First-principles data

DFT-PBEsol gives Sr<sub>3</sub>Mg<sub>2</sub>Ag<sub>2</sub>Bi<sub>4</sub> (space group P-3m1) an elastic tensor component C<sub>44</sub> of 23.81 GPa, a Poisson's ratio (Hill) of 0.251, an aggregate compressional wave velocity V<sub>P</sub> of 3.229 km s⁻¹, a shear sound speed (polycrystalline) of 1.862 km s⁻¹ and a Debye temperature (elastic) of 197.7 K.